Calculated properties

crystal	space group	theory	mean atomic volume [Å³ per atom]
In2GaAlSb4	Pmm2	LDA	30.8
ordered Cd0.5Hg0.5Se	Pmn21	PBEsol	28.5